Calculated properties

orthorhombic UOsB4 (Cmmm, no. 65)
functional: r2SCAN
density of states within about 0.4 eV of the Fermi level: 0.764 states/eV per atom